Simulation summary

## LiYSe$_{2}$ (R-3m)
r2SCAN+rVV10 results
electron effective mass: 0.43 m_e

## ScInN2 (P4/mmm)
PBEsol results
electron effective mass: 0.12 m_e

## CaMg$_{2}$Sb$_{2}$ (P-3m1)
LDA results
electron effective mass: 0.29 m_e

## AlBP$_{2}$ (P3m1), (11-20) in-plane biaxial strain of +0.5%
r²SCAN results
electron effective mass: 0.29 m_e

## Ca$_{2}$PI (R-3m), (11-20) in-plane biaxial strain of -0.8%
mBJ results
remark: doubtful
electron effective mass: 0.51 m_e

## wurtzite AlP (P6$_{3}$mc)
optB88-vdW results
electron effective mass: 0.32 m_e

## Ba$_{2}$SeO (P4/mmm)
PBE results
electron effective mass: 0.43 m_e

## rocksalt MgO, +3% shear, axes [001] and [110]
PBE+D4 results
electron effective mass: 0.35 m_e

## B1 SrS, +4.5% shear, axes [001] and [110]
PBEsol results
remark: doubtful
electron effective mass: 0.40 m_e

## B$_{2}$NP (P-4m2), -1.5% biaxial (001) strain at constant perpendicular cell length
MS2 results
remark: doubtful
electron effective mass: 0.34 m_e

## ScAlN$_{2}$ (P4/mmm), under uniaxial strain of -1% in the [110] direction
PBE results
electron effective mass: 0.23 m_e

## ScAl$_{2}$N$_{3}$ (I-4m2)
PBE results
electron effective mass: 0.47 m_e

## F₆NaRhTl₂ (Fm3̄m)
LDA results
electron effective mass: 0.83 m_e

## BaBr$_{2}$ (Pnma), in the BaCl$_{2}$ lattice
LDA results
electron effective mass: 0.51 m_e

## Al$_{4}$P$_{3}$As (P-4m2)
PBE results
electron effective mass: 0.31 m_e

## cubic SrF$_{2}$, pressure: 15 GPa
SCAN results
electron effective mass: 0.52 m_e

## HfSiC$_{2}$ (R3m), +2.4% biaxial (0001) strain at constant perpendicular cell length
SCAN results
remark: doubtful
electron effective mass: 0.69 m_e

## Li3Sb (Fm-3m)
GLLB-SC results
electron effective mass: 0.36 m_e

## TiNiGe half-Heusler
LDA results
electron effective mass: 0.87 m_e

## zinc-blende BP (F-43m), +0.8% uniaxial strain along [001]
LDA results
electron effective mass: 0.31 m_e
experiment: unstrained BP (zincblende, F-43m): electron mass = 0.67 m_e (300 K)

## tetragonal rutile SnO$_{2}$, (001) in-plane biaxial strain of -1.6%
r²SCAN results
electron effective mass: 0.22 m_e
experiment: unstrained SnO2 (rutile, P42/mnm): electron mass = 0.24 m_e

## akimotoite (MgSiO3) (R-3)
BLYP results
electron effective mass: 0.40 m_e

## 3C-SiC, under uniaxial strain of +1% in the [110] direction
PBEsol results
electron effective mass: 0.29 m_e
experiment: unstrained SiC (zincblende, F-43m): electron mass = 0.31 m_e

## Cs$_{2}$HgO$_{2}$ (I4/mmm)
PBE results
remark: doubtful
electron effective mass: 0.80 m_e

## HT-LCO
r²SCAN results
electron effective mass: 1.69 m_e

## Al$_{2}$AsSb (P-4m2), pressure: 1 GPa
WC results
electron effective mass: 0.14 m_e

## rocksalt LiF, pressure: 6 GPa
PBEsol results
electron effective mass: 0.95 m_e

## chalcopyrite CdGeP2 (I-42d)
PBE results
electron effective mass: 0.08 m_e

## MgGeO$_{3}$ (R-3c)
PBE results
electron effective mass: 0.31 m_e

## AlH3 (R-3c), at 15 GPa
revPBE+D3(BJ) results
electron effective mass: 0.34 m_e

## zinc-blende InP (F-43m), -2.4% uniaxial strain along [111]
PBE+D3(BJ) results
electron effective mass: 0.05 m_e
experiment: unstrained InP (cubic, F-43m): electron mass = 0.08 m_e

## ZnTe (F-43m), +1% biaxial (001) strain at constant perpendicular cell length
WC results
electron effective mass: 0.08 m_e
experiment: unstrained ZnTe (F-43m): electron mass = 0.124 m_e (conduction band edge)